* cubic diamond (carbon), substitutional Sb dopant, neutral, 1 unpaired electron, 1e20 defects/cm³: PBEsol (partly with r2SCAN force constants) + T-matrix and Boltzmann transport (remark: the same calculation in r2SCAN missed its lab check; leaves out scattering by the defect's spin or reorientation; rough, as its electronic state depends on the k-points; the force constants are rough; sensitive to a small gap between the defect's levels) avg. phonon-defect scattering rate (ΔIFC only, f = 4 THz) 0.32 ns⁻¹, avg. phonon-defect scattering rate (ΔIFC only, f = 6 THz) 1.9 ns⁻¹, avg. phonon-defect scattering rate (ΔIFC only, f = 8 THz) 7.9 ns⁻¹, avg. phonon-defect scattering rate (ΔIFC only, f = 12 THz) 88 ns⁻¹, avg. phonon-defect scattering rate (ΔIFC only, f = 16 THz) 150 ns⁻¹, avg. phonon-defect scattering rate (ΔIFC only, f = 24 THz) 100 ns⁻¹
* wet-chemical oxidation of the Ge-Si bond in native-oxide-capped SiGe (Ge(OSiH3)(SiH3)2-SiH3 cluster) by aqueous H2O2, 3 further explicit waters, etchant at 1 mol/L, multistep oxidation: LC-ωPBE-D3(BJ)/SMD//B3LYP-D4 (remark: this method missed its lab check; in ωB97M-V/SMD it lies below a neighboring minimum, so is no barrier from that side) ΔG‡(TS1) vs. separated reactants (Si–O formation + H transfer, 25 °C) 74.6 kJ mol⁻¹
* V_O + S near the interface of a-Al2O3 on a-InGaZn4O7, 0.2 Å into the amorphous Al2O3 from interface 1: HISS (remark: one site in one model; a nearby site is lower; a lower state of another sort isn't counted; a lower structure may be missing; includes a wider rearrangement of the stack; not checked against measurements) binding energy Eb referenced to an isolated S atom, positive for a bound state, for the Fermi level at the valence band maximum of amorphous InGaZn4O7 5.72 eV
* H-terminated Si(001)-(2×1) under +1.5% biaxial strain, neutral As atom on Si's site, 2.44 nm² cell: rev-vdW-DF2//r2SCAN+rVV10 (remark: r2SCAN+rVV10 missed its lab check) ΔE_seg (L9 → L1, surface layer), <0 favourable 0.28 eV, E_seg, 9th → 2nd layer (negative if favorable) -0.05 eV, ΔE(9→3) between dimer rows, negative when favorable 0.08 eV, segregation energy to the 3rd atomic layer from the 9th, under a dimer row (negative = energetically favored) -0.09 eV, fourth-layer segregation energy between the dimer rows, referenced to the ninth layer, negative if favourable 0.08 eV, ΔE_seg (L9 → L4, sub-dimer-row site), <0 favourable 0.00 eV
* reaction Ru(dmbd)(CO)* → Ru(dmbd)* + CO* on Al-terminated RuAl(100), dmbd: 2,3-dimethylbutadiene: optB88-vdW//rev-vdW-DF2 (remark: this method puts whole depositions too far uphill) ΔE of reaction with adsorbates at infinite separation 1.48 eV
* interstitial N2 in low-density a-InGaZnO4 (4.75 g/cm³), at a site beside a void where it rests at charge 0 as an N2 molecule, with N bonded to no metal, and N bonded to no metal, Fermi level at the conduction band minimum, against N2 gas: HSE06 (relaxed in HSE06) (remark: a learned potential made the glass; not checked against measurements; without dispersion; one site in one model) defect formation energy, q = 0 -0.12 eV
* atomic N on F-precovered Ru(0001) (7.9 F/nm²), 1.02 nm² cell: optB88-vdW//rev-vdW-DF2 (remark: the same calculation in rev-vdW-DF2 missed its lab check on clean surfaces) formation energy referenced to gas-phase NH3 and H2 0.12 eV, shift in adsorption energy vs. the clean surface (positive if weaker) 0.50 eV
* cubic platinum [Fm-3m, cubic], B in an interstitial site at the intrinsic (111) stacking fault: r2SCAN meta-GGA Q_Bader(B), lowest-energy fault site 0.57 e, nearest-neighbour distance of B at the lowest-energy site in the fault 2.09 Å, net atomic charge of B from Bader analysis, far from the fault 0.66 e, shortest interatomic distance to B at a site far from the fault 2.076 Å, relaxation volume Ω_rel in the bulk-like region distant from the fault 9.2 Å^3
* a shorted capacitor of tetragonal (P4mm) PbZr0.5Ti0.5O3 (001) between Ag(001) electrodes, 17 cation planes thick, ending in (Zr,Ti)O2, ordered alloy, fcc Ag strained to fit the film, abrupt single-domain model: PBEsol on r2SCAN+rVV10 geometries (remark: the same calculation in r2SCAN+rVV10 missed its lab check; sensitive to the k-mesh; a band edge is near the Fermi level in r2SCAN+rVV10, so carriers may spill into the film; includes any change in the interface's bonding) n-type Schottky barrier for P away from the electrode relative to P toward it 1.51 eV
* gas-phase reaction Al(iPr-amd)(C2H5)2 → AlH(iPr-amd)(C2H5) + C2H4, iPr-amd: N,N'-diisopropylacetamidinate: transition-state theory on ωB97M(2)//PBE0-D3(BJ) with Lindemann falloff (remark: the same calculation in ωB97M-V missed its lab check on main-group rates) log10 k (s⁻¹) at 300 °C in 100 Pa N2 -7.4
* hexagonal boron nitride [P63mc, hexagonal], slip by 1/3[-12-10] on the (10-10) plane, between atomic planes 1.47 Å apart: HSE06 on r2SCAN geometries (remark: not checked against measurements) unstable stacking-fault energy, relaxed only along the normal 6114 mJ/m²
* the bcc Mo(110) / Si-terminated fluorite CoSi2(111) junction, listed from the bottom up, matched at 15:8 surface cells, strained by up to 2.4%, each crystal's close-packed rows turned from the last one's by 5°: r2SCAN meta-GGA (remark: an idealized interface; a layer is distorted or partly rebuilt) Bader charge per area on the lower Mo (positive = electron loss) 2.6 e/nm², net charge per unit area of the upper CoSi2 from Bader analysis -2.6 e/nm²
* gaseous N,N'-diisopropylformamidine (HiPr-fmd), C atom (bonded to H, N and 2 C; C-N 1.46 Å, C-C 1.52 to 1.53 Å), isolated molecule: RPBE ΔSCF on r2SCAN+rVV10 geometries C 1s binding energy (referenced to the vacuum level, calibrated to one measured line) 291.44 eV, C 1s chemical shift referenced to the carbon atom bonded to 4 H in the free CH4 molecule 0.60 eV
* reaction SiOCH(CH2N(CH3)2)(CH3)* → dmap* + Si* on Cu(111), dmap: 1-dimethylamino-2-propoxide: RPBE//rev-vdW-DF2 (remark: not checked against measurements) ΔE of reaction with adsorbates at infinite separation 1.16 eV
* beta-silicon nitride [P63/m, hexagonal], Si interstitial, charge +3, spin 1/2, about Cs symmetry, nucleus: N with 4 Si at 1.81 to 1.90 Å, 4.07 Å from the atom with the most spin: r2SCAN on HSE06 geometries (remark: in a test radical the isotropic part was over 25% off the all-electron value) ¹⁴N isotropic hyperfine coupling constant 1.21 MHz, dipolar hyperfine coupling T of ¹⁴N (A∥ = A_iso + 2T) 0.24 MHz
* aqueous [Pb(HO2)3]⁻ ion, distorted trigonal pyramidal, singlet, ligand bound by 3 O, protonated at O ×3; ligand, in any protonation state: peroxide: B3LYP-D4/C-PCM with no outer waters bond length r(O-H) at the H bearing the most positive charge 1.005 Å, zero-point vibrational energy (ZPVE) 130.6 kJ mol⁻¹, CN_Pb 3